DFT results

HSE run on α-Al2O3 (space group R-3c), zirconium-lanthanum pair (Zr(Al)–La(Al)), charge -1, spin 1, about C1 symmetry, nucleus: La with 8 O at 2.16 to 3.06 Å, part of the defect, 2.79 Å from the atom with the most spin finished: spin density integrated over the atom's Voronoi cell = 0.291 electrons, site-projected net spin of s character (PAW sphere) = 0.004 electrons, site-projected net spin of p character (PAW sphere) = 0.016 electrons, N_d↑ − N_d↓ in the atom's PAW sphere = 0.167 electrons, f-orbital spin population in the atom's PAW sphere = 0.070 electrons
DD-PBE0 on HSE06 geometries run on 4H-SiC (space group P63mc), oxygen-titanium pair (O(i)–Ti(Si)), 4H polytype, charge -1, spin 1/2, on the quasi-cubic site of Si, about Cs symmetry, nucleus: Si with 4 C at 1.84 to 1.91 Å, 2.97 Å from the atom with the most spin, mean of 2 alike (remark: this charge is never the stable one; sensitive to the k-mesh) finished: spin density integrated over the atom's Voronoi cell = 0.056 electrons
HSE run on baddeleyite-type HfO2, titanium-carbon pair (Ti(Hf)–C(O)), charge +1, spin 1/2, on the O site with 3 Hf at a mean 2.08 Å, about C1 symmetry, nucleus: Hf with 6 O at 2.04 to 2.24 Å and 1 C at 2.36 Å, 2.36 Å from the atom with the most spin (remark: this charge is never the stable one) finished: spin density integrated over the atom's Voronoi cell = 0.013 electrons, site-projected net spin of p character (PAW sphere) = 0.001 electrons, N_d↑ − N_d↓ in the atom's PAW sphere = 0.005 electrons
r2SCAN on HSE06 geometries run on diamond cubic Si, selenium-nitrogen pair (Se(Si)–N(Si)), charge 0, spin 1/2, about C3v symmetry, nucleus: Si with 4 Si at 2.35 to 2.41 Å, 5.91 Å from the atom with the most spin, mean of 6 alike (remark: the cell is far too small for this state; sensitive to the k-mesh) finished: spin density integrated over the atom's Voronoi cell = 0.008 electrons
r2SCAN on HSE06 geometries run on monoclinic ZrO2 (space group P21/c), cobalt incorporated on the zirconium sublattice (Co(Zr)), charge +2, spin 5/2, about C1 symmetry, nucleus: Co with 6 O at 1.73 to 2.18 Å, part of the defect and with the most spin (remark: a lower, rearranged state exists; the ground state is unsure) finished: spin density integrated over the atom's Voronoi cell = 2.344 electrons
PBEsol on HSE06 geometries run on zinc-blende GaP, zinc-zinc pair (Zn(Ga)–Zn(Ga)), charge -1, spin 1/2, about C2v symmetry, nucleus: Ga with 4 P at 2.36 to 2.38 Å, 5.91 Å from the atom with the most spin, mean of 2 alike (remark: probably depends on the cell's size) finished: spin density integrated over the atom's Voronoi cell = 0.009 electrons
r2SCAN on HSE06 geometries run on hexagonal La2O3 (space group P-3m1), Y on La's site, charge -1, spin 1/2, about Cs symmetry, nucleus: La with 7 O at 2.37 to 2.86 Å, with the most spin (remark: the defect's images may have set the spin's place) finished: spin density integrated over the atom's Voronoi cell = 0.087 electrons
r2SCAN on HSE06 geometries run on ordered Hf0.5Zr0.5O2 (space group Pc), gallium-aluminum pair (Ga(Hf)–Al(Hf)), polar orthorhombic phase, Hf and Zr in alternate (001) planes, charge -1, spin 1/2, about C1 symmetry, nucleus: Hf with 7 O at 2.05 to 2.30 Å, 3.59 Å from the atom with the most spin (remark: this charge is never the stable one) finished: spin density integrated over the atom's Voronoi cell = 0.001 electrons
PBEsol on HSE06 geometries run on wurtzite AlN (space group P63mc), Hf on Al's site next to a vacancy of Al, charge -1, spin 1/2, about C1 symmetry, nucleus: Hf with 5 N at 1.93 to 2.54 Å, part of the defect, 4.3 Å from the atom with the most spin finished: spin density integrated over the atom's Voronoi cell = 0.000 electrons